At the r²SCAN+rVV10 level, C10H10N2O3 [P-1] shows a mean Bader charge (C) of 0.33 e, a mean Bader charge (H) of 0.32 e, a mean Bader charge (O) of -1.27 e and a mean Bader charge (N) of -1.35 e.